compound & space group & system & functional & remark & result \\
\hline
Ba2LaO6Ta & R-3 & uniaxial strain ∥ [1-100]: +2.4% & HSE06 & doubtful: a reported test of magnetic order or of stability may not show what is said of it & energy relative to the unstrained cell 2.512 meV/atom \\
GaN & - & biaxial ε∥ = +1%, (10-10) plane & PBEsol & - & energy relative to the unstrained cell 2.708 meV/atom; mean in-plane stress, positive in tension 3.757 GPa \\
GeMn2 & P63/mmc & biaxial ε∥ = +1%, (0001) plane & HSE06 & doubtful & energy relative to the unstrained cell 1.850 meV/atom; mean in-plane stress, positive in tension 1.565 GPa \\
stannite Cu2GeHgS4 & - & biaxial ε∥ = +0.5%, (110) plane & r2SCAN+SOC & - & energy relative to the unstrained cell 0.417 meV/atom; mean in-plane stress, positive in tension 0.673 GPa \\
Pt3V & Pm-3m & uniaxial strain ∥ [111]: +1% & MEAM (force field) & - & energy relative to the unstrained cell 1.185 meV/atom; uniaxial stress, positive in tension 2.630 GPa \\
HfMg2O4 & C2/m & biaxial ε∥ = -0.75%, (100) plane & SevenNet-l3i5 (machine-learned potential) & - & energy relative to the unstrained cell 1.110 meV/atom; mean in-plane stress, positive in tension -1.819 GPa \\
C3Si2Ta & P3m1 & uniaxial strain ∥ [0001]: +1% & MACE-MPA-0 (machine-learned potential) & - & energy relative to the unstrained cell 1.166 meV/atom; uniaxial stress, positive in tension 3.204 GPa \\
CuGaSeTe & I212121 & (100) biaxial strain, ε∥ = +2.4%, ε⊥ = 0 & PBEsol & - & energy relative to the unstrained cell 10.99 meV/atom; mean in-plane stress, positive in tension 2.883 GPa \\
Z phase (CrNNb) & - & shear strain of +1.5% between the [100] and [001] directions & SevenNet-0 (machine-learned potential) & - & energy relative to the unstrained cell 0.355 meV/atom; shear stress 0.675 GPa \\
AgCl4Li3 & R3m & biaxial ε∥ = -1%, (0001) plane & SevenNet-l3i5 (machine-learned potential) & - & energy relative to the unstrained cell 0.487 meV/atom; mean in-plane stress, positive in tension -0.346 GPa \\
CaPb2SnTe4 & P4/mmm & (001) biaxial strain, ε∥ = +2.4%, ε⊥ = 0 & TPSS & - & energy relative to the unstrained cell 12.25 meV/atom; mean in-plane stress, positive in tension 2.362 GPa \\
YTaAs & I4/mmm & +2.25% biaxial strain in the (001) plane, other dimensions held & HSE06 & - & energy relative to the unstrained cell 19.60 meV/atom; mean in-plane stress, positive in tension 6.418 GPa \\